transition-state theory on rev-vdW-DF2//r2SCAN+rVV10 (no better than guessing on published processes) gives the initial uptake of tricarbonyl(2,3-dimethylbutadiene)ruthenium after the inhibitor acetylacetone (enol) (100 Pa; a layer with a one-molecule gap in each cell wherever it stays) on adsorbate-free TiN(100) versus a-Si$_3$N$_4$ with coverages of 4.3 NH$_2$ nm⁻² and 4.3 NH nm⁻² (precursor gas at 10 Pa) (remark: this method missed its lab check on sticking probabilities; first steps on ideal surfaces, not a film's selectivity; one patch of a glass that a learned potential made; the limits are for a further step that takes 1 s or no time; the slab has a lower form; this approach missed its lab check on selectivity; uptake on TiN(100) may be too low) a lower limit of log10 of the uptake rate on TiN(100) over that on Si3N4 (250 °C) of -5.7, a lower limit of log10 of the uptake rate on TiN(100) over that on Si3N4 (350 °C) of -7.3, a upper limit of log10 of the uptake rate on TiN(100) over that on Si3N4 (250 °C) of -2.9 and a upper limit of log10 of the uptake rate on TiN(100) over that on Si3N4 (350 °C) of -2.8.